Computed values

PET-MAD, by classical dynamics at 300 K run on MgF2 [P2/m], temperature: 800 finished: linear thermal expansion coefficient at room temperature from molecular dynamics with a universal interatomic potential = 7.5 10⁻⁶/K
PET-MAD, by classical dynamics at 300 K run on NaTlCu12Al16Th2O48 [Fm-3], temperature: 1600 finished: linear thermal expansion coefficient at room temperature from molecular dynamics with a universal interatomic potential = 9.6 10⁻⁶/K
PET-MAD, by classical dynamics at 300 K run on C40 NbSi2 [P6222], temperature: 1600 finished: linear thermal expansion coefficient at room temperature from molecular dynamics with a universal interatomic potential = 10.3 10⁻⁶/K
PET-MAD, by classical dynamics at 300 K run on Zr3O3N2 [P-1], temperature: 1200 finished: linear thermal expansion coefficient at room temperature from molecular dynamics with a universal interatomic potential = 6.8 10⁻⁶/K
PET-MAD, by classical dynamics at 300 K run on Au3GaAl8 [Pm-3m], temperature: 1000 finished: linear thermal expansion coefficient at room temperature from molecular dynamics with a universal interatomic potential = 12.6 10⁻⁶/K
PET-MAD, by classical dynamics at 300 K run on ordered HfSb0.5As0.5 [P63/mmc], temperature: 1800 finished: linear thermal expansion coefficient at room temperature from molecular dynamics with a universal interatomic potential = 10.2 10⁻⁶/K
PET-MAD, by classical dynamics at 300 K run on Ti-Nb-Al compound TiNbAl2 [I4/mmm], temperature: 1600 finished: linear thermal expansion coefficient at room temperature from molecular dynamics with a universal interatomic potential = 9.9 10⁻⁶/K